- rhombohedral AgAu5 (R32, no. 155), (11-20) face: r2SCAN surface energy σ 0.9 J/m2
- orthorhombic ZrRhSb (Pnma, no. 62), (210) face: r2SCAN surface energy σ 1.4 J/m2